Calculated properties

Mo(110), with half a layer of O in threefold hollows (2×1), O atom (in C11H19O2; bonded to C, and to 2 Mo of the surface; one of 2 alike) of reacted 2,2,6,6-tetramethyl-3,5-heptanedione (enol) (split into C11H19O2 (on Mo) and H (on O)), coverage 0.55 per nm² by r2SCAN ΔSCF on r2SCAN+rVV10 geometries (remark: not checked against measurements; other products may be lower) → core-level O 1s binding-energy shift (relative to O bonded to C in gaseous Hthd, after adding the adsorbate-free surface's work function) 0.31 eV, initial-state part of the O 1s shift (relative to O bonded to C in gaseous Hthd, after adding the adsorbate-free surface's work function) 3.04 eV, final-state (screening) part of the O 1s shift (relative to O bonded to C in gaseous Hthd, after adding the adsorbate-free surface's work function) -2.73 eV
bilayer of a-Al2O3 on top of a-InGaZnO4, O atom (bonded to 1 Al at 1.76 Å and 2 In at 2.05 to 2.16 Å; 4.2 Å from the defect's centre; 2.0 Å into the amorphous InGaZnO4 from the interface) at an O vacancy with added 2 Cl (charge 0; 0.9 Å into the amorphous InGaZnO4 from the interface) in a stack by r2SCAN ΔSCF on HSE06 geometries (remark: atoms' shifts narrowly missed their lab check; one small model of the interface; includes a wider rearrangement of the stack) → O 1s chemical shift from the average binding energy in the bulk-like region of the amorphous InGaZnO4 in the absence of the defect -0.61 eV
bilayer of a-ZrO2 on top of a-Al2O3, O atom (bonded to 3 Al at 1.75 to 1.96 Å; 4.3 Å from the defect's centre; 4.7 Å into the amorphous Al2O3 from the interface) at an O vacancy (charge +2; 3.0 Å into the amorphous Al2O3 from the interface) in a stack by PBEsol ΔSCF on HSE06 geometries (remark: atoms' shifts narrowly missed their lab check; one small model of the interface; includes a wider rearrangement of the stack; includes this model's interface dipole) → O 1s chemical shift from the average binding energy in the bulk-like region of the amorphous ZrO2 in the absence of the defect 1.31 eV, O 1s ΔBE (initial-state part, ref. mean BE inside a-ZrO2 without the defect) 0.23 eV, final-state contribution to the O 1s core-level shift relative to the mean line inside defect-free amorphous ZrO2 1.08 eV
non-crystalline Ga-Zn oxide of metal composition Ga:Zn = 1:5, O atom (neighbours Zn at 1.95 Å (which has 4 O), Zn at 1.97 Å (4 O), Zn at 2.00 Å (4 O), Zn at 2.14 Å (4 O)), defect-free, quenched sample 5 by HSE06 ΔSCF on r2SCAN geometries (remark: not checked against measurements; a learned potential made the glass) → O 1s core-level binding energy shift relative to the O average in the defect-free film -0.20 eV
amorphous In-Ga oxide (In:Ga = 1:2), O atom (of those within 4 Å) whose 1s level changes most at an O vacancy (charge 0) by LAK ΔSCF on r2SCAN geometries (remark: not checked against measurements; a learned potential made the glass; some sites may ionize in a larger cell; some sites include a lasting rearrangement of the glass) → O 1s XPS binding energy shift from the oxygen average of the defect-free film, mean of the 3 sites coordinated to 2 In and 2 Ga -0.04 eV, O 1s XPS binding energy shift from the oxygen average of the defect-free film, mean of the 14 sites coordinated to 1 In and 2 Ga 0.03 eV
non-crystalline Ga-Zn oxide of metal composition Ga:Zn = 1:1, O atom (neighbours Ga at 1.93 Å (which has 4 O), Ga at 1.94 Å (4 O), Ga at 1.97 Å (4 O), Zn at 2.20 Å (4 O); 1.89 Å from the defect) at an O vacancy (charge +2; the missing O was bonded to 2 Ga and 1 Zn; nearest metals Ga at 1.7 Å, Ga at 2.0 Å, Zn at 2.3 Å, Ga at 2.6 Å and Ga at 2.7 Å) by LAK ΔSCF on r2SCAN geometries (remark: not checked against measurements; a learned potential made the glass; without the cell's charged background, about 0.2 eV higher per unit of positive charge) → O 1s core-level binding energy shift relative to the O average in the defect-free film 1.08 eV
non-crystalline In-Ga oxide of metal composition In:Ga = 3:1, O atom (neighbours In at 2.09 Å (which has 5 O), In at 2.15 Å (6 O), In at 2.15 Å (6 O); 3.99 Å from the defect) at interstitial H (charge -1; as H on metal; nearest metals Ga at 1.6 Å, Ga at 2.9 Å, In at 2.9 Å, In at 3.0 Å and Ga at 3.2 Å) by r2SCAN ΔSCF (remark: not checked against measurements; a learned potential made the glass; usually not the lowest form at this charge; without the cell's charged background, about 0.2 eV higher per unit of positive charge) → O 1s core-level binding energy shift relative to the O average in the defect-free film -0.48 eV
a-InGaZnO (In:Ga:Zn = 5:1:3), O atom (neighbours Zn at 1.90 Å (which has 4 O), In at 2.07 Å (5 O), In at 2.11 Å (5 O); 2.89 Å from the defect) at an O vacancy (charge +2; the missing O was bonded to 3 In and 1 Zn; nearest metals Zn at 2.1 Å, In at 2.5 Å, In at 2.6 Å, In at 2.8 Å and Zn at 3.1 Å) by LAK ΔSCF on r2SCAN geometries (remark: not checked against measurements; a learned potential made the glass; includes a lasting rearrangement of the glass; without the cell's charged background, about 0.2 eV higher per unit of positive charge) → O 1s core-level binding energy shift relative to the O average in the defect-free film -0.76 eV
a-InGaZnO (In:Ga:Zn = 2:3:1), O atom (of a hydroxyl; neighbours Ga at 1.88 Å (which has 4 O), In at 2.15 Å (6 O); H at 0.975 Å; 0.98 Å from the defect) at interstitial H (charge +1; as a hydroxyl; nearest metals Ga at 2.4 Å, Ga at 2.6 Å, In at 2.7 Å, Ga at 2.8 Å and Ga at 3.0 Å) by HSE06 ΔSCF on r2SCAN geometries (remark: a learned potential made the glass; without the cell's charged background, about 0.2 eV higher per unit of positive charge) → O 1s core-level binding energy shift relative to the O average in the defect-free film 1.74 eV
bilayer of a-HfO2 on top of a-Al2O3, O atom (bonded to 3 Hf at 2.06 to 2.12 Å; 1.5 Å from the defect's centre; 5.9 Å into the amorphous HfO2 from the other interface) at interstitial H (charge +1; 4.7 Å into the amorphous HfO2 from the interface) in a stack by PBEsol ΔSCF on HSE06 geometries (remark: atoms' shifts narrowly missed their lab check; one small model of the interface) → O 1s chemical shift from the average binding energy in the bulk-like region of the amorphous HfO2 in the absence of the defect 0.30 eV, O 1s ΔBE (initial-state part, ref. mean BE inside a-HfO2 without the defect) 0.15 eV, final-state contribution to the O 1s core-level shift relative to the mean line inside defect-free amorphous HfO2 0.15 eV
non-crystalline In-Zn oxide of metal composition In:Zn = 1:1, O atom (of a hydroxyl; neighbours Zn at 1.98 Å (which has 3 O), In at 2.30 Å (6 O), Zn at 2.40 Å (5 O); H at 0.991 Å; 0.99 Å from the defect) at interstitial H (charge -1; as a hydroxyl; nearest metals Zn at 2.3 Å, In at 2.5 Å, Zn at 2.5 Å, Zn at 2.7 Å and In at 3.0 Å) by HSE06 ΔSCF on r2SCAN geometries (remark: a learned potential made the glass; it may ionize in a larger cell; metals trap two of the electrons, and in HSE06 such forms are almost never as stable as charge +1; includes a lasting rearrangement of the glass; without the cell's charged background, about 0.2 eV higher per unit of positive charge) → O 1s core-level binding energy shift relative to the O average in the defect-free film 0.45 eV
α-cristobalite SiO2(101) with 4.9 single silanols per nm², O atom (in C9H24N3O3Zr; bonded to 2 O) of the adsorbed product of the step O-Zr(NEtMe)3* + O3 → O-Zr(NEtMe)2(NMeCHMe-OOOH)* (earlier: Zr(NEtMe)4 binds at O-H and loses NEtMe as HNEtMe), coverage 0.61 per nm² by PBEsol ΔSCF on r2SCAN+rVV10 geometries (remark: not checked against measurements; the product may have lower forms; less sure, as electrons probably drifted into a level that the hole pulls down) → O 1s binding energy shift referenced to O bonded to 2 O in the free O3 molecule -7.09 eV
Mo(110)/m-HfO2(010)/Mo(110) (+5.6 O/nm²), O atom (bonded to 4 Hf at 2.12 to 2.21 Å; 2.6 Å from the defect's centre; 4.2 Å into the monoclinic HfO2(010) from the electrode's outer plane) at N on O's site (4.5 Å into the monoclinic HfO2(010) from the electrode's outer plane) in a stack by r2SCAN ΔSCF (remark: atoms' shifts narrowly missed their lab check; one small model of the interface; the shift's zero is unsure by a few tenths of an eV) → BE(O 1s) − mean BE(O 1s in defect-free monoclinic HfO2(010), 3–5.5 Å from the metal) 0.11 eV
monoclinic HfO2 (space group P21/c), Ta on Hf's site next to Zr on Hf's site, charge +1, atom: O with 1 Ta at 2.05 Å, 2 Hf at 2.19 to 2.29 Å and 1 Zr at 2.33 Å, 2.1 Å from the defect by HSE06 ΔSCF on r2SCAN geometries (remark: such values missed their lab check) → O 1s XPS chemical shift vs. the equivalent site in the defect-free crystal 0.41 eV, O 1s BE shift referenced to the mean over O sites in the pristine host 0.67 eV
hafnium silicate (HfSiO4) (space group #141), Si(Hf)–La(Hf), charge -1, atom: O with 2 Si at 1.66 to 1.77 Å and 1 La at 2.50 Å, 1.8 Å from the defect by r2SCAN ΔSCF (remark: such values missed their lab check) → ΔE_B(O 1s) relative to the perfect crystal 0.36 eV, O 1s initial-state CLS vs. defect-free bulk 0.23 eV, final-state relaxation contribution to the O 1s BE shift from the perfect-lattice value 0.13 eV
HZO (HfZrO4) (space group #7), Ta(Hf)–Al(Zr), polar orthorhombic phase, Hf and Zr in alternate (001) planes, charge -2, atom: O with 1 Al at 1.92 Å, 1 Ta at 1.98 Å and 1 Zr at 2.21 Å, 1.9 Å from the defect by PBEsol ΔSCF on r2SCAN geometries (remark: such values missed their lab check) → O 1s XPS chemical shift vs. the equivalent site in the defect-free crystal 0.02 eV, O 1s BE shift referenced to the mean over O sites in the pristine host -0.20 eV
bilayer of a-HfO2 on top of a-In2O3, O atom (bonded to 3 Hf at 2.06 to 2.40 Å; 1.9 Å from the defect's centre; 1.6 Å into the amorphous HfO2 from the interface) at an O vacancy (charge +2; at the interface) in a stack by HSE06 ΔSCF (remark: atoms' shifts narrowly missed their lab check; one small model of the interface; includes a wider rearrangement of the stack; includes this model's interface dipole) → O 1s chemical shift from the average binding energy in the bulk-like region of the amorphous In2O3 in the absence of the defect 0.66 eV
hydroxylated monoclinic ZrO2(-111), with 4.5 bridging OH per nm², O atom (bonded to C and Hf; accepting an H bond from O; one of 2 alike) of intact adsorbed Hf(OMe)4, coverage 0.75 per nm² by r2SCAN ΔSCF on r2SCAN+rVV10 geometries (remark: not checked against measurements; a bond of the surface opens) → O 1s core-level shift (CLS) from the O with bonded neighbors C and Hf in an isolated Hf(OMe)4 molecule -1.20 eV, initial-state part of the O 1s shift (relative to O bonded to C and Hf in gaseous Hf(OMe)4) -0.01 eV, final-state (screening) part of the O 1s shift (relative to O bonded to C and Hf in gaseous Hf(OMe)4) -1.19 eV
bare (101) surface of anatase TiO2, O atom (bonded to H and C, and to Ti of the surface) of intact adsorbed EtOH, coverage 0.86 per nm² by r2SCAN ΔSCF on r2SCAN+rVV10 geometries (remark: not checked against measurements) → O 1s CLS vs. O bonded to H and C in gas-phase ethanol 0.09 eV, initial-state part of the O 1s shift (relative to O bonded to H and C in gaseous EtOH) 2.03 eV, final-state (screening) part of the O 1s shift (relative to O bonded to H and C in gaseous EtOH) -1.94 eV
non-crystalline In-Ga oxide of metal composition In:Ga = 1:1, O atom (of a hydroxyl; neighbours In at 2.16 Å (which has 6 O), In at 2.19 Å (6 O), In at 2.40 Å (4 O); H at 0.970 Å; 0.97 Å from the defect) at interstitial H (charge -1; as a hydroxyl; nearest metals In at 2.5 Å, In at 2.5 Å, In at 2.6 Å, In at 2.8 Å and Ga at 3.0 Å) by HSE06 ΔSCF on r2SCAN geometries (remark: a learned potential made the glass; metals trap two of the electrons, and in HSE06 such forms are almost never as stable as charge +1; includes a lasting rearrangement of the glass; without the cell's charged background, about 0.2 eV higher per unit of positive charge) → O 1s core-level binding energy shift relative to the O average in the defect-free film 1.72 eV
(OH + H)/Ge(100)-(2×1) (one pair per dimer, all OH on one side of the row), O atom (in C5H2F6O2; bonded to H and C; accepting an H bond from O, donating an H bond to O) of reacted hexafluoroacetylacetone (enol) (turned into C5H3F6O3 (with OH from the slab, on Ge)), coverage 0.78 per nm² by r2SCAN ΔSCF on r2SCAN+rVV10 geometries (remark: not checked against measurements; other products may be lower) → O 1s core-level shift (CLS) vs. O bonded to H and C in gas-phase Hhfac -2.11 eV, initial-state part of the O 1s shift (relative to O bonded to H and C in gaseous Hhfac) -0.84 eV, final-state (screening) part of the O 1s shift (relative to O bonded to H and C in gaseous Hhfac) -1.27 eV
amorphous Al2O3 film with TaN(001) top and bottom electrodes and 4.8 × 10¹⁴ cm⁻² of extra oxygen, O atom (bonded to 3 Al at 1.75 to 1.80 Å; 2.6 Å from the defect's centre; 4.3 Å into the amorphous Al2O3 from the electrode's outer plane) at interstitial F (2.0 Å into the amorphous Al2O3 from the electrode's outer plane) in a stack by LAK ΔSCF on r2SCAN geometries (remark: atoms' shifts narrowly missed their lab check; one small model of the interface; the stack has a lower, rebuilt form) → O 1s core-level shift (CLS) referenced to the same atom in the defect-free cell 0.35 eV
bare (110) face of GaAs, O atom (bonded to C, and to Ga of the surface) of intact adsorbed HCOOH, coverage 0.74 per nm² by r2SCAN ΔSCF on r2SCAN+rVV10 geometries (remark: not checked against measurements; less sure, as electrons probably drifted into a level that the hole pulls down) → O 1s binding energy shift relative to O bonded to C in gas-phase HCOOH -0.97 eV, screening contribution to the O 1s binding energy shift with respect to O bound to C in gaseous HCOOH -2.80 eV
a-InGaZnO (In:Ga:Zn = 1:3:6), O atom (neighbours Ga at 1.84 Å (which has 4 O), Zn at 1.84 Å (3 O), Ga at 1.87 Å (4 O); 3.2 Å from the defect) at an O vacancy (charge +2; the missing O was bonded to 2 Ga and 1 Zn; nearest metals Ga at 1.8 Å, Zn at 1.9 Å, Ga at 2.7 Å, In at 3.1 Å and Zn at 3.1 Å) by LAK ΔSCF on r2SCAN geometries (remark: not checked against measurements; a learned potential made the glass; without the cell's charged background, about 0.2 eV higher per unit of positive charge) → O 1s core-level binding energy shift relative to the O average in the defect-free film 0.78 eV
hexagonal lanthanum oxide (space group #164), V(La)–Y(La), charge -3, atom: O with 1 Y at 2.19 Å and 2 La at 2.28 Å, 2.2 Å from the defect by PBEsol ΔSCF on r2SCAN geometries (remark: such values missed their lab check) → O 1s XPS chemical shift vs. the equivalent site in the defect-free crystal -0.64 eV, O 1s BE shift referenced to the mean over O sites in the pristine host -0.51 eV
W(110)–amorphous SiO2–W(110) junction with O added at an areal density of 1.8 nm⁻², O atom (bonded to 1 Si at 1.66 Å and 3 W at 2.12 to 2.34 Å; 2.8 Å from the defect's centre; 1.5 Å outside the electrode's outer plane) at interstitial O (1.2 Å outside the electrode's outer plane) in a stack by r2SCAN ΔSCF (remark: atoms' shifts narrowly missed their lab check; one small model of the interface; the stack has a lower, rebuilt form) → O 1s core-level shift (CLS) referenced to the same atom in the defect-free cell -0.13 eV
non-crystalline Ga-Zn oxide of metal composition Ga:Zn = 1:2, O atom (of a hydroxyl; neighbours Zn at 1.88 Å (which has 4 O), Zn at 1.90 Å (3 O); H at 0.973 Å; 0.97 Å from the defect) at interstitial H (charge -1; as a hydroxyl; nearest metals Zn at 2.4 Å, Zn at 2.4 Å, Ga at 2.5 Å, Zn at 2.9 Å and Zn at 3.1 Å) by LAK ΔSCF on r2SCAN geometries (remark: a learned potential made the glass; metals trap two of the electrons, and in HSE06 such forms are almost never as stable as charge +1; includes a lasting rearrangement of the glass; without the cell's charged background, about 0.2 eV higher per unit of positive charge) → O 1s core-level binding energy shift relative to the O average in the defect-free film 0.80 eV
HfO2/SiO2/Si(001), added O atom (bonded to 2 Si at 1.61 Å with an angle of 166°; 6.5 Å into the Si from the Si/SiO2 interface at the channel's upper face) at interstitial O (charge 0; 6.5 Å into the Si from the Si/SiO2 interface at the channel's upper face) in a stack by r2SCAN ΔSCF on HSE06 geometries (remark: atoms' shifts narrowly missed their lab check; one small model of the interface; includes this model's interface dipole) → O 1s core-level shift relative to the mean binding energy inside the defect-free amorphous SiO2 on the channel's upper face -1.58 eV
non-crystalline Ga2O3, O atom (of a hydroxyl; neighbours Ga at 1.89 Å (which has 4 O), Ga at 2.05 Å (5 O); H at 0.985 Å; 0.99 Å from the defect) at interstitial H (charge -1; as a hydroxyl; nearest metals Ga at 2.3 Å, Ga at 2.3 Å, Ga at 2.4 Å, Ga at 2.5 Å and Ga at 2.9 Å) by r2SCAN ΔSCF (remark: a learned potential made the glass; metals trap two of the electrons; includes a lasting rearrangement of the glass; without the cell's charged background, about 0.2 eV higher per unit of positive charge) → O 1s core-level binding energy shift relative to the O average in the defect-free film 1.00 eV
SiO2/4H-SiC(1-100) stack, O atom (bonded to 2 Si at 1.60 to 1.61 Å with an angle of 155°; 5.3 Å from the defect's centre; 6.1 Å into the amorphous SiO2 from the other interface) at an O vacancy (charge +1; spin moment 1 μB; 4.6 Å into the amorphous SiO2 from the interface) in a stack by r2SCAN ΔSCF on HSE06 geometries (remark: atoms' shifts narrowly missed their lab check; one small model of the interface; the mean of any spin-split line; atoms move off their sites) → O 1s core-level shift (CLS) referenced to the same atom in the defect-free cell 0.16 eV
a-SiO2/(001) β-Ga2O3 heterostructure, O atom (bonded to 2 Ga at 1.77 to 1.82 Å with an angle of 144°; 1.1 Å into the β-Ga2O3 from the interface) in a stack by PBEsol ΔSCF on HSE06 geometries (remark: atoms' shifts narrowly missed their lab check; one small model of the interface) → O 1s core-level shift (CLS) referenced to the mean binding energy within the β-phase Ga2O3 -0.74 eV, initial-state part of the O 1s shift (relative to the mean line inside the β-Ga2O3) -0.79 eV, final-state (screening) part of the O 1s shift (relative to the mean line inside the β-Ga2O3) 0.05 eV
non-crystalline In-Zn oxide of metal composition In:Zn = 5:1, O atom (neighbours In at 2.12 Å (which has 6 O), In at 2.17 Å (5 O), In at 2.17 Å (5 O), In at 2.43 Å (6 O); 3.64 Å from the defect) at an O vacancy holding one H (charge +1; as H on metal; the missing O was bonded to 3 In; nearest metals In at 1.9 Å, In at 2.0 Å, In at 2.1 Å, Zn at 3.5 Å and In at 3.5 Å) by r2SCAN ΔSCF (remark: not checked against measurements; a learned potential made the glass; without the cell's charged background, about 0.2 eV higher per unit of positive charge) → O 1s core-level binding energy shift relative to the O average in the defect-free film -0.30 eV